Computed values

Hf3PdPt2In2Al (Amm2) by DFT (r2SCAN) (remark: metallic, and in good metals electrons carry most of the heat) -> Pugh ratio (K/G) 2.14, speed of longitudinal sound waves 4.40 km s⁻¹, shear-wave speed c_s 2.36 km s⁻¹, average elastic wave velocity v_m 2.63 km s⁻¹, T_D 296 K, minimum phonon thermal conductivity 0.72 W/mK
MgCd4Te5 (I-4m2) by r2SCAN+rVV10 -> Pugh ratio (K/G) 3.08, speed of longitudinal sound waves 3.33 km s⁻¹, shear-wave speed c_s 1.58 km s⁻¹, average elastic wave velocity v_m 1.78 km s⁻¹, T_D 163 K, minimum phonon thermal conductivity 0.34 W/mK
ScHfNb2C4 (R3m) by DFT (r2SCAN) (remark: metallic, and in good metals electrons carry most of the heat) -> Pugh ratio (K/G) 1.33, speed of longitudinal sound waves 7.93 km s⁻¹, shear-wave speed c_s 4.86 km s⁻¹, average elastic wave velocity v_m 5.37 km s⁻¹, T_D 701 K, minimum phonon thermal conductivity 1.9 W/mK
Zr2TiNi2Pd2As4 (Pm) by DFT (r2SCAN) (remark: metallic, and in good metals electrons carry most of the heat) -> Pugh ratio (K/G) 2.22, speed of longitudinal sound waves 5.36 km s⁻¹, shear-wave speed c_s 2.84 km s⁻¹, average elastic wave velocity v_m 3.17 km s⁻¹, T_D 371 K, minimum phonon thermal conductivity 0.95 W/mK
La3Pt2Zn4 (C2/m) by DFT (r2SCAN) (remark: metallic, and in good metals electrons carry most of the heat) -> Pugh ratio (K/G) 4.20, speed of longitudinal sound waves 3.34 km s⁻¹, shear-wave speed c_s 1.42 km s⁻¹, average elastic wave velocity v_m 1.61 km s⁻¹, T_D 169 K, minimum phonon thermal conductivity 0.43 W/mK
Ti3CSbN (P-3m1) by DFT (r2SCAN) (remark: metallic, and in good metals electrons carry most of the heat) -> Pugh ratio (K/G) 2.17, speed of longitudinal sound waves 6.76 km s⁻¹, shear-wave speed c_s 3.61 km s⁻¹, average elastic wave velocity v_m 4.03 km s⁻¹, T_D 510 K, minimum phonon thermal conductivity 1.4 W/mK
TiCuAuAl (F-43m) by DFT (r2SCAN) (remark: metallic, and in good metals electrons carry most of the heat) -> Pugh ratio (K/G) 4.16, speed of longitudinal sound waves 4.68 km s⁻¹, shear-wave speed c_s 1.99 km s⁻¹, average elastic wave velocity v_m 2.25 km s⁻¹, T_D 272 K, minimum phonon thermal conductivity 0.79 W/mK
Cs2AgVS4 (Fddd) by r2SCAN+rVV10 -> Pugh ratio (K/G) 2.87, speed of longitudinal sound waves 2.79 km s⁻¹, shear-wave speed c_s 1.36 km s⁻¹, average elastic wave velocity v_m 1.53 km s⁻¹, T_D 146 K, minimum phonon thermal conductivity 0.32 W/mK